Calculations on KF (Cmcm, #63) (no spin) with DFT (r2SCAN) yield a density of 2.77 g/cm³ and a cohesive energy of 3.73 eV/atom. In experiments on KF (Fm-3m), the cohesive energy is 175.8 kcal/mol. In experiments on KF (cubic, Fm-3m), the density is 2.48 g/cm³ (298 K).

With DFT (r2SCAN), we obtain for V2Hf6Sr4Ba3Sb2O17 (I4/mmm, #139) a density of 7.63 g/cm³, a cohesive energy of 6.46 eV/atom and a states at Fermi level of 0.214 per eV per atom.

With r²SCAN+U, we obtain for Fe3Mn2F13 (Cmmm, #65) a density of 3.61 g/cm³ and an energy above competing phases of 24 meV/atom.

With DFT (PBEsol), we obtain for Nb11Cr2O8 (I4/mmm, #139) a density of 7.51 g/cm³, an energy above competing phases of 89 meV/atom and a states at Fermi level of 0.59 per eV per atom.